We ran DFT (PBEsol) on ErNb4C5 (R-3m) and found that its energy of formation is -0.59 eV per atom.

When ordered K1.5Na1.5HTe (#166) is calculated with r2SCAN meta-GGA, the energy of formation is -0.81 eV per atom.

We ran r2SCAN meta-GGA on Cl2HK (#140) and found that its energy of formation is -1.44 eV per atom.

We ran r2SCAN+rVV10 on CsLiSe3Th (#63) and found that its energy of formation is -1.83 eV per atom.